Computed values

Q: What does transition-state theory on r2SCAN+rVV10 (no better than guessing on published processes) give for the initial uptake of tetrakis(dimethylamido)titanium after the inhibitor acetic acid (100 Pa; a full layer wherever it stays) on bare Ru(0001) versus amorphous Si3N4 with 4.3 NH2 and 4.3 NH per nm² (precursor at 10 Pa) (remark: this method missed its lab check on sticking probabilities; first steps on ideal surfaces, not a film's selectivity; one patch of a glass that a learned potential made; the slab has a lower form; this approach missed its lab check on selectivity; uptake on Ru(0001) is rough)?
A: The log10(R_Ru(0001)/R_Si3N4) for uptake at 150 °C is -33.4, the log10(R_Ru(0001)/R_Si3N4) for uptake at 250 °C is -27.4 and the log10(R_Ru(0001)/R_Si3N4) for uptake at 350 °C is -23.4.